Simulation summary

Q: What does PBEsol at r²SCAN's lattice give for a P–F defect pair (P<sub>Si</sub>–F<sub>O</sub>) in N<sub>2</sub>OSi<sub>2</sub> (Cmc2<sub>1</sub>) (charge -2, C1 symmetry)?
A: The bond length F-Si (at the defect) is 1.587 Å.

Task: estimate the PBEsol at r²SCAN's lattice result for a F–P defect pair (F<sub>i</sub>–P<sub>Ge</sub>) in zinc-blende Si<sub>0.5</sub>Ge<sub>0.5</sub> (an ordered alloy, charge 0, C3v symmetry).
Answer: bond length F-Si (at the defect, 64-site cell, one k-point) 1.806 Å and mean distance from P to 3 Si neighbours (for the defect's P, 64-site cell, one k-point) 2.347 Å